[scalar-relativistic r2SCAN] isolated neutral He–Si diatomic system, most stable electronic state found within the spin-unrestricted approach: excess of α over β electrons at an interatomic distance of 0.25 Å = 2, excess of α over β electrons at an interatomic distance of 0.3 Å = 2, excess of α over β electrons at an interatomic distance of 0.35 Å = 2, excess of α over β electrons at an interatomic distance of 0.4 Å = 2, excess of α over β electrons at an interatomic distance of 0.45 Å = 2, excess of α over β electrons at an interatomic distance of 0.5 Å = 2
[DFT (r2SCAN)] amorphous phase of InGaZnO4 (270 K/ps quench), O atom (bonded to 3 In and 1 Zn; 3.61 Å from the defect) at interstitial H (charge +1; as a hydroxyl; nearest metals Zn at 2.5 Å, Ga at 2.6 Å, In at 2.6 Å, Zn at 2.9 Å and In at 3.1 Å) (remark: not checked against measurements; a learned potential made the glass; without the cell's charged background, about 0.2 eV higher per unit of positive charge; with the core hole its sign may differ): initial-state O 1s core-level shift (CLS) from the mean O binding energy in the defect-free film = 0.10 eV, initial-state O 1s core-level binding energy shift relative to the same atom in the defect-free structure = 0.08 eV
[CCSD(T)//ωB97X-D3(BJ)] dissociative electron capture by gaseous GeClBr3 to give GeClBr2 + Br⁻ (remark: not checked against measurements): 0 K thermochemical threshold energy = -0.13 eV
[PBE0-D3(BJ)/SMD//B3LYP-D4] the aqueous oxidation of the Ga-As bond of GaCl2(H2O)-AsH2 (a cluster model of GaAs) by Br2, 3 further explicit waters, etchant at 1 mol/L, multistep oxidation (remark: this method missed its lab check; includes the metal's uptake of water; the metal may hold too few waters): Gibbs energy of the fourth transition state relative to the separated reactants (Ga-Br forms and As-Br breaks, 25 °C) = -121.8 kJ/mol, Gibbs energy of the fourth intermediate relative to the separated reactants (with the bond whole and a new group other than water on the metal after the oxidant has split, 25 °C) = -127.3 kJ/mol, Gibbs energy of the fifth intermediate relative to the separated reactants (with the bond whole and a new group other than water on the metal after the oxidant has split, 25 °C) = -157.8 kJ/mol, Gibbs energy of the sixth transition state relative to the separated reactants (As-Br forms and H transfer, 25 °C) = -128.3 kJ/mol, Gibbs energy of the sixth intermediate relative to the separated reactants (with the bond whole and a new group other than water on the metal after the oxidant has split, 25 °C) = -160.2 kJ/mol, Gibbs energy of the seventh transition state relative to the separated reactants (Ga-As breaks, 25 °C) = -132.7 kJ/mol
[DD-PBE0 on HSE06 geometries] wurtzite zinc oxide, Sn-for-Zn substitution (Sn(Zn)), charge +1, spin 1/2, about C3v symmetry, nucleus: Zn with 4 O at 1.95 to 2.04 Å, 3.31 Å from the atom with the most spin, mean of 3 alike (remark: probably depends on the cell's size; the isotropic part lacks core polarization): ⁶⁷Zn isotropic hyperfine interaction A_iso = 16.7 MHz, b(⁶⁷Zn) (hyperfine convention A∥ = a + 2b) = 0.27 MHz
[transition-state theory on rev-vdW-DF2//r2SCAN+rVV10] OH-covered amorphous SiO2 (4.1 nm⁻²), etch step (*O)2SiF(OH) + HF(g) → (*O)2SiF2 + H2O(g) (HF replacing OH), initial first coordination shell of one Si: F at 1.59 Å and O at 1.59, 1.61, 1.63 Å, in-plane cell area 1.45 nm² (remark: r2SCAN+rVV10 missed its lab check on barriers; one patch of a glass that a learned potential made; one site of one small amorphous model; the reference surface relaxed to a lower form; the surface is metastable, as it has a lower form): log10 of the reaction rate per free site (s⁻¹) from the gas at 1 Torr and 25 °C = -4.1, log10 of the reaction rate per free site (s⁻¹) from the gas at 1 Torr and 250 °C = -1.4, log10 of the reaction rate per free site (s⁻¹) from the gas at 1 Torr and 600 °C = 0.1, log10 of the rate constant (s⁻¹) from the adsorbed state at 25 °C = -1.4, log10 of the rate constant (s⁻¹) from the adsorbed state at 250 °C = 4.3, log10 of the rate constant (s⁻¹) from the adsorbed state at 600 °C = 7.3
[LAK on r2SCAN geometries] amorphous InGaZnO_x (In/Ga/Zn molar ratio 1/3/6), Zn atom (bonded to 4 O; 3.64 Å from the defect) at interstitial H (charge -1; as a hydroxyl; nearest metals Ga at 2.3 Å, Zn at 2.4 Å, Zn at 2.7 Å, Zn at 2.8 Å and In at 3.0 Å) (remark: such values missed their lab check; a learned potential made the glass; metals trap two of the electrons, and in HSE06 such forms are almost never as stable as charge +1): C_Q(⁶⁷Zn) = 21.3 MHz
[transition-state theory on r2SCAN+rVV10] amorphous SiBCN network in which 8% of the atoms are hydrogen (simulation cell Si28B24N54C8H10), reaction B-N + H2O → B-OH + H-N of one molecule with one B-N bond, one B–N bond (1.45 Å, chosen for a low saddle-point energy), B under attack 3-fold coordinated by N, leaving N shared by 1 H and 2 B at 104° and 118° to the bond (remark: not checked against measurements; the glass is a bond-switching model; other bonds change too; this glass's gap and easiest reactions may be those of defects; includes the molecule's move from another atom, where it may react more easily; the attacked bond doesn't fully break; no tunnelling or back reaction): log10 of the rate constant in s⁻¹ from the pre-reaction complex at 400 °C = 8.3, log10 of the rate constant in s⁻¹ from the pre-reaction complex at 900 °C = 10.6